Calculated properties

[r²SCAN+rVV10] cubic Pd(100) grown on tetragonal LaSF(001) (remark: this method failed a lab check: work of separation): work of separation = 2.22 J/m2
[r²SCAN+rVV10] cubic SrMg(111) grown on hexagonal Ta3AlC2(0001): work of separation = 2.48 J/m2, shortest film–substrate distance = 2.94 Å, ΔΦ (SrMg relative to Ta3AlC2) = -2.11 eV
[r²SCAN+rVV10] Fm-3m K2O(111) on P63/mmc MoTe2(0001): work of separation = 0.302 J/m2, shortest film–substrate distance = 3.47 Å, interface dipole (ID) = -1.87 eV
[r²SCAN+rVV10] F-43m ZnTe(110) on P-4m2 CdZnTe2(112) [zincblende (110)]: work of separation = 0.830 J/m2, shortest film–substrate distance = 2.64 Å, interface dipole (ID) = 0.0178 eV
[r²SCAN+rVV10] P-3m1 PtTe2(0001) on P42/nmc ZrO2(101) (remark: this method failed a lab check: work of separation): work of separation = 0.370 J/m2
[r²SCAN+rVV10] Fm-3m PbS(100) on C2/m Ga4GeO8(001): work of separation = 0.671 J/m2, shortest film–substrate distance = 2.32 Å, interface dipole (ID) = -1.30 eV
[r²SCAN+rVV10] cubic LaAlO3(110) grown on cubic CdSe(110): work of separation = 0.514 J/m2, shortest film–substrate distance = 2.20 Å, interface dipole (ID) = -0.516 eV
[r²SCAN+rVV10] rhombohedral KLuS2(0001) grown on orthorhombic Ta3N5(001): work of separation = 0.726 J/m2, shortest film–substrate distance = 2.62 Å, interface dipole (ID) = -3.23 eV